{"compound": "Ir", "space_group": "Fm-3m, no. 225", "system": "adsorbed N* on the (111) facet, unreconstructed, with the B step (close-packed, with a triangular microfacet), on the vicinal (332) surface with terraces 12.5 Å wide, one N per 8.1 Å of step, with N in the terrace's middle, in an fcc hollow, bonded to 3 Ir of the terrace", "method": "GGA-PBEsol", "remark": "not checked against measurements; on a coarse k-mesh; may be a saddle", "relative energy (lowest-energy mid-terrace site set to zero) [eV]": 0.16}
{"compound": "otherwise adsorbate-free GaN(10-10) surface", "system": "reaction GaCl3(g) + NH2* → NH(GaCl2)* + HCl(g) (exchange with a surface group; the two bonds swap partners) at a surface Ga atom, a neighbouring N bears H, 1.32 nm² cell", "method": "rev-vdW-DF2//r²SCAN+rVV10", "remark": "not checked against measurements; other bonds change too; the saddle covers only part of the step", "overall reaction barrier, maximum energy rise from any state to a subsequent state, including product desorption [eV]": 3.01}